formula; space group; case; functional; remark; energy relative to the P63/mmc structure [meV/atom]
α-silver aluminum oxide; -; -; WC; doubtful: it includes the strain energy of another functional's geometry; 0.01
zirconium monoarsenide; P6_3mc, no. 186; -; hybrid DFT (HSE06); doubtful: it includes the strain energy of another functional's geometry; 868.1
ordered ScTe0.5Se0.5; P-6m2, no. 187; -; PBEsol+SOC; doubtful: it includes the strain energy of another functional's geometry; 77.83
L12 trititanium aluminide; -; -; MEAM (force field); -; 43.12
PtSrAs; I4_1md, no. 109; -; RPA@r2SCAN; -; -5.04
boron nitride; P6_3/mmc, no. 194; starting from the NiAs-type structure; DFT (LDA); -; 1678
RhAl3; Cmcm; -; MS-B86bl; doubtful: it includes the strain energy of another functional's geometry; -16.15
gallium(II) selenide; P6_3/mmc, no. 194; starting from the NiAs-type structure; DFT (LDA); doubtful: it includes the strain energy of another functional's geometry; 157.2